Calculated properties

| formula | symmetry | method | result |
|---|---|---|---|
| ZnIn<sub>4</sub>P<sub>4</sub>S | R3m | r2SCAN+rVV10 | volume per atom 24.4 Å3/atom |
| Cu4Si | Im-3m | AM05 | N(E) within ~0.2 eV of E<sub>F</sub> 0.240 states/eV per atom |